HSE06 run on oxygen vacancy with incorporated fluorine near the interface between amorphous Al2O3 and the amorphous SiO2 beneath it, 5.2 Å deep in a-Al2O3, measured from interface 1 (remark: one site in one model; a metastable level; the glass itself may hold the carrier; this method missed its lab check) finished: ε(0/-1) − E_VBM, a-Al2O3 = 4.50 eV